| formula | theory | result |
|---|---|---|
| CaMoO4(112)/TeO2(110) junction | r2SCAN+rVV10 with HSE06 band edges | band offset VBM(CaMoO4) − VBM(TeO2) -1.48 eV; band offset CBM(CaMoO4) − CBM(TeO2) -0.79 eV |
| C2/m In2Si2O7(010) on P63/mmc SrCuAs(0001) | r2SCAN+rVV10 with HSE06 band edges | band offset VBM(In2Si2O7) − VBM(SrCuAs) -2.65 eV; band offset CBM(In2Si2O7) − CBM(SrCuAs) 1.61 eV |